{"formula": "ZrGeSi4N8", "sg": "Pm", "xc": "PBEsol", "volume [Å³/atom]": 11.9}
{"formula": "CrTiZrN3", "sg": "Imm2", "xc": "MACE-MPA-0 (machine-learned potential)", "shear modulus (Hill average) [GPa]": 93.06, "Young's modulus (Hill average) [GPa]": 245.1, "Poisson's ratio (Hill average)": 0.317, "longitudinal speed of sound in a polycrystal [km/s]": 7.402, "transverse speed of sound in a polycrystal [km/s]": 3.834, "elastic Debye temperature [K]": 589.4}